First-principles data

Q: What does ωB97X-D3(BJ) give for gaseous GaCl2(hfac)⁺ (doublet, cation of: dichloro(hexafluoroacetylacetonato)gallium)?
A: The Ga-Cl distance (center to ligand) is 2.077 Å, the Ga-O distance (center to ligand) is 2.041 Å, the Cl-Ga-Cl angle is 141 degrees, the Cl-Ga-O angle is 104 degrees and the O-Ga-O angle is 87 degrees.

Task: estimate the ωB97X-D3(BJ) result for a reaction intermediate of ScCl3 + Ga(CH3)3 → Sc(CH3)Cl2 + Ga(CH3)2Cl (ligand exchange, gas phase) (2S+1 = 1, both reactant-side and product-side bonds present).
Answer: Ga-Cl distance (bond that the reaction forms) 2.46 Å and Ga-Cl Mayer bond order (bond that the reaction forms) 0.34

Q: What does ωB97X-D3(BJ) give for an intermediate of the gas-phase ligand exchange NiCl2 + Ga(CH3)3 → Ni(CH3)Cl + Ga(CH3)2Cl (triplet, with both the old and the new bonds)?
A: The Ga-Cl distance (bond that the reaction forms) is 2.41 Å and the Ga-Cl Mayer bond order (bond that the reaction forms) is 0.42.